First-principles data

formula  space group  case  functional  remark  hole effective mass mh* harmonically averaged over directions [m_0]
2H-tin disulfide  P3̄m1  biaxially strained by -0.5% in the (0001) plane  PBEsol+D3(BJ)  -  0.471
antifluorite potassium telluride  -  +2% uniaxial strain parallel to [001]  PW91  doubtful  2.452